Simulation summary

At the HSE06 on r2SCAN geometries level, an O atom (neighbours Ga at 1.85 Å (which has 4 O), Zn at 2.23 Å (5 O), In at 2.23 Å (3 O), In at 2.25 Å (5 O); 4.51 Å from the defect) at an O vacancy holding one H (charge 0; as H on metal; the missing O was bonded to 1 In and 3 Zn; nearest metals Zn at 1.9 Å, Zn at 2.1 Å, Zn at 2.3 Å, In at 2.5 Å and Ga at 3.7 Å) in amorphous InGaZnO4 quenched at 270 K/ps (remark: a learned potential made the glass; the structure isn't a minimum in HSE06; this form is never the stable one in HSE06) shows a net s spin on the atom (in its PAW sphere) of 0.012 electrons and a net p spin on the atom (in its PAW sphere) of 0.074 electrons.